[r2SCAN+rVV10] Bi2Nb3CsSb3 in P63/mmc, no. 194: energy above the convex hull of competing phases = 43 meV/atom, density of states at the Fermi level = 0.51 per eV per atom
[r2SCAN] Mo3Ta5TiLa in P4/nmm, no. 129: energy above the convex hull of competing phases = 58 meV/atom, density of states at the Fermi level = 0.97 per eV per atom
[r2SCAN] AlLa3CaSi5 in Amm2, no. 38: energy above the convex hull of competing phases = 16 meV/atom, crystal binding energy relative to isolated atoms = 4.79 eV atom⁻¹
[PBE] RuY in Pm-3m, no. 221: energy above the convex hull of competing phases = 53 meV/atom
[r2SCAN] BiNaO3 in R3c, no. 161: energy above the convex hull of competing phases = 44 meV/atom
[r2SCAN] Ni8AcYCa2 in R3m, no. 160: energy above the convex hull of competing phases = 43 meV/atom, density of states at the Fermi level = 0.91 per eV per atom
[r2SCAN+rVV10] GaSrSiH in P3m1, no. 156: energy above the convex hull of competing phases = -21 meV/atom, crystal binding energy relative to isolated atoms = 3.56 eV atom⁻¹
[r2SCAN] Al4LaBa in P6/mmm, no. 191: energy above the convex hull of competing phases = 29 meV/atom, density of states at the Fermi level = 0.38 per eV per atom
[r2SCAN] BeLi2SiO4 in Pc, no. 7: energy above the convex hull of competing phases = -36 meV/atom
[r2SCAN+rVV10] Cu4KTe3 in P4/mmm, no. 123: energy above the convex hull of competing phases = 36 meV/atom, density of states at the Fermi level = 0.28 per eV per atom
[r2SCAN+rVV10] CsPaO3 in Fd-3m: energy above the convex hull of competing phases = 19 meV/atom
[r2SCAN] IrOsThSiP in P4/nmm, no. 129: energy above the convex hull of competing phases = 34 meV/atom, density of states at the Fermi level = 0.46 per eV per atom
[r2SCAN+rVV10] AcSBr in R-3m, no. 166: energy above the convex hull of competing phases = 18 meV/atom
[r2SCAN+rVV10] Nb4TaTe3S in Cm, no. 8: energy above the convex hull of competing phases = 74 meV/atom
[r2SCAN] VNb6S8 in P2/m, no. 10: energy above the convex hull of competing phases = 39 meV/atom, density of states at the Fermi level = 0.34 per eV per atom
[PBE] Ga2Ir2Ba in I4/mmm, no. 139: energy above the convex hull of competing phases = -38 meV/atom